DFT results

With r²SCAN, we obtain for WNi6Rh2 in C2/m a nearest neighbours (Ni–Ni) of 2.44 Å and a nearest neighbours (W–Rh) of 2.55 Å.
With r2SCAN+U, we obtain for Br$_6$CsSrU in P$\bar{3}$1c a nearest neighbours (U–Br) of 2.93 Å, a nearest neighbours (Sr–Br) of 3.05 Å and a nearest neighbours (Cs–Br) of 3.66 Å.
Calculations on TiMnRuAl in F-43m with r²SCAN yield a nearest neighbours (Ru–Al) of 2.63 Å and a nearest neighbours (Ti–Mn) of 2.63 Å.
Calculations on PtSr$_3$Zn$_2$ in Pnma with r²SCAN yield a nearest neighbours (Pt–Zn) of 2.60 Å and a nearest neighbours (Sr–Pt) of 3.15 Å.
With r²SCAN, we obtain for CoHfIrTi in F$\bar{4}$3m a nearest neighbours (Hf–Co) of 2.73 Å, a nearest neighbours (Ti–Co) of 2.73 Å and a nearest neighbours (Ti–Ir) of 2.73 Å.
Calculations on Bi$_2$Pd$_5$ in C2/m with r²SCAN yield a nearest neighbours (Pd–Bi) of 2.81 Å and a nearest neighbours (Pd–Pd) of 2.87 Å.
Calculations on Sc4Pb2N in I4/mmm, tetragonal with r²SCAN yield a nearest neighbours (Sc–N) of 2.20 Å and a nearest neighbours (Sc–Pb) of 3.04 Å.
Calculations on Ga2(HPO3)3·4H2O in P21 with r²SCAN yield a nearest neighbours (H–O) of 0.98 Å, a nearest neighbours (H–P) of 1.39 Å, a nearest neighbours (P–O) of 1.52 Å and a nearest neighbours (Ga–O) of 1.92 Å.
Calculations on NiPd3Pt4 in C2/m with r²SCAN yield a nearest neighbours (Ni–Pt) of 2.70 Å and a nearest neighbours (Pd–Pt) of 2.70 Å.
With r²SCAN, we obtain for LaTi2Co2 in I4/mmm a nearest neighbours (Co–Co) of 2.43 Å, a nearest neighbours (Ti–Co) of 2.46 Å and a nearest neighbours (La–Co) of 3.20 Å.
Calculations on C$_6$H$_6$CuN$_5$ in Pmmn with r2SCAN+rVV10 yield a nearest neighbours (C–H) of 1.09 Å, a nearest neighbours (C–N) of 1.15 Å and a nearest neighbours (Cu–N) of 1.94 Å.
Calculations on La2PdPtCu in P21/m with r²SCAN yield a nearest neighbours (Pd–Cu) of 2.65 Å, a nearest neighbours (Pt–Cu) of 2.74 Å and a nearest neighbours (La–Pd) of 2.96 Å.